First-principles data

With transition-state theory on optB88-vdW//r2SCAN+rVV10, we obtain for the reaction Hf(NMe2)4 → Hf(NMe2)3* + NMe2* (Hf(NMe2)4 = tetrakis(dimethylamido)hafnium) at a full inhibitor layer of butylamine (bound by BuNH2 → C4H10N* + ½ H2; 6.1 per nm²), less one molecule per cell, on clean Cu(111) (supercell area 1.48 nm², p_gas = 10 Pa) (remark: not checked against measurements; a surface atom is drawn up, over an unknown barrier; from a constrained structure, not a true saddle; the final products' energy is unknown; the inhibitors move aside, over an unknown barrier; with estimated vibrations) a lg(r_net / s⁻¹) per site, competing pathways excluded, T = 150 °C of -39.5, a lg(r_net / s⁻¹) per site, competing pathways excluded, T = 250 °C of -33.0 and a lg(r_net / s⁻¹) per site, competing pathways excluded, T = 350 °C of -28.5.

With transition-state theory on HSE06-D3(BJ)//r2SCAN+rVV10, we obtain for the reaction Ru(tmm)(CO)3 → Ru(tmm)(CO)2* + CO (Ru(tmm)(CO)3 = tricarbonyl(trimethylenemethane)ruthenium) at a full inhibitor layer of butyltrihydroxysilane (bound by Si(nBu)(OH)3 + H* → SiC4H11O2* + H2O; 2.8 per nm²), less one molecule per cell, on amorphous SiO2 with 4.1×10¹⁴ OH/cm² (supercell area 1.45 nm², p_gas = 10 Pa) (remark: not checked against measurements; one patch of a glass that a learned potential made; the slab has a lower form; with estimated vibrations) a lg(r_net / s⁻¹) per site, competing pathways excluded, T = 150 °C of -15.8, a lg(r_net / s⁻¹) per site, competing pathways excluded, T = 250 °C of -13.1 and a lg(r_net / s⁻¹) per site, competing pathways excluded, T = 350 °C of -11.3.

With transition-state theory on rev-vdW-DF2//r2SCAN+rVV10, we obtain for the reaction N-H* + Ru(EtCp)(NC4H4) → N-Ru(EtCp)* + pyrrole (Ru(EtCp)(NC4H4) = (ethylcyclopentadienyl)(pyrrolyl)ruthenium) at a full inhibitor layer of acetic acid (bound by AcOH + NH2* → C2H3O2* + NH3; 4.3 per nm²), less one molecule per cell, on amorphous Si3N4 with surface densities of 4.3 NH2 and 4.3 NH per nm² (supercell area 1.16 nm², p_gas = 10 Pa) (remark: not checked against measurements; its edge-sharing tetrahedra may be unusually reactive; one patch of a glass that a learned potential made; the slab has a lower form; with estimated vibrations) a lg(r_net / s⁻¹) per site, competing pathways excluded, T = 150 °C of -20.5, a lg(r_net / s⁻¹) per site, competing pathways excluded, T = 250 °C of -15.9 and a lg(r_net / s⁻¹) per site, competing pathways excluded, T = 350 °C of -12.7.

With transition-state theory on ωB97M-V//r2SCAN+rVV10, we obtain for the reaction O-H* + HfCl4 → O-HfCl3* + HCl on OH/H-terminated Si(100)-(2×1) (one of each per dimer, all OH on the same side of the dimer row) (supercell area 1.18 nm², p_gas = 10 Pa) (remark: r2SCAN+rVV10 missed its lab check on sticking probabilities) a lg(r_net / s⁻¹) per site, competing pathways excluded, T = 150 °C of 3.9, a lg(r_net / s⁻¹) per site, competing pathways excluded, T = 250 °C of 4.1, a lg(r_net / s⁻¹) per site, competing pathways excluded, T = 350 °C of 3.8 and a lg(r_net / s⁻¹) per site, competing pathways excluded, T = 450 °C of 3.3.

With transition-state theory on r2SCAN+rVV10, we obtain for the reaction [C6H5N]H* + Ru(EtCp)2 → [C6H5N]Ru(EtCp)* + EtCpH (Ru(EtCp)2 = bis(ethylcyclopentadienyl)ruthenium) at a full inhibitor layer of aniline (bound by aniline + OH* → C6H6N* + H2O; 4.2 per nm²), less one molecule per cell, on amorphous HfO2 with 6.7×10¹⁴ OH/cm² (supercell area 1.19 nm², p_gas = 10 Pa) (remark: not checked against measurements; one patch of a glass that a learned potential made; with estimated vibrations) a lg(r_net / s⁻¹) per site, competing pathways excluded, T = 150 °C of -26.4, a lg(r_net / s⁻¹) per site, competing pathways excluded, T = 250 °C of -21.7 and a lg(r_net / s⁻¹) per site, competing pathways excluded, T = 350 °C of -18.5.

With transition-state theory on rev-vdW-DF2//r2SCAN+rVV10, we obtain for the reaction iPrOH → OiPr* + H* (by O-H scission, with the H going to the surface's N; iPrOH = isopropanol) on bare TiN(100) slab (supercell area 1.16 nm², p_gas = 10 Pa) (remark: this method missed its lab check on sticking probabilities; its electronic state is in doubt; the product can fall back, so it assumes a further step that takes 1 s) a lg(r_net / s⁻¹) per site, competing pathways excluded, T = 150 °C of -4.7, a lg(r_net / s⁻¹) per site, competing pathways excluded, T = 250 °C of -6.2, a lg(r_net / s⁻¹) per site, competing pathways excluded, T = 350 °C of -7.2 and a lg(r_net / s⁻¹) per site, competing pathways excluded, T = 450 °C of -7.9.

With transition-state theory on HSE06-D3(BJ)//r2SCAN+rVV10, we obtain for the reaction O-H* + MoCl5 → O-MoCl4* + HCl at a full inhibitor layer of CF3C2H4SH (bound by CF3C2H4SH + OH* → C3H4SF3* + H2O; 2.7 per nm²) on amorphous Al2O3 with 7.2×10¹⁴ OH/cm² (supercell area 1.11 nm², p_gas = 10 Pa) (remark: not checked against measurements; an unconfirmed saddle; one patch of a glass that a learned potential made; other bonds change too; the slab has a lower form; with estimated vibrations) a lg(r_net / s⁻¹) per site, competing pathways excluded, T = 250 °C of -6.8, a lg(r_net / s⁻¹) per site, competing pathways excluded, T = 400 °C of -3.9 and a lg(r_net / s⁻¹) per site, competing pathways excluded, T = 550 °C of -3.6.

With transition-state theory on optB88-vdW//r2SCAN+rVV10, we obtain for the reaction HfCp(NMe2)3 → C11H22HfN3* + H* (by C-H scission; HfCp(NMe2)3 = (cyclopentadienyl)tris(dimethylamido)hafnium) at a full inhibitor layer of ethanol (bound by EtOH → C2H5O* + ½ H2; 6.7 per nm²), less one molecule per cell, on bare W(110) (1.48 nm² cell, gas at 10 Pa) (remark: not checked against measurements; a product has no bond to the surface, and might desorb; assumes that the H is carried off; its electronic state is in doubt; the inhibitors move aside, over an unknown barrier; the reference layer relaxed to a lower form; with estimated vibrations) a lg(r_net / s⁻¹) per site, competing pathways excluded, T = 150 °C of -23.8, a lg(r_net / s⁻¹) per site, competing pathways excluded, T = 250 °C of -20.6 and a lg(r_net / s⁻¹) per site, competing pathways excluded, T = 350 °C of -18.4.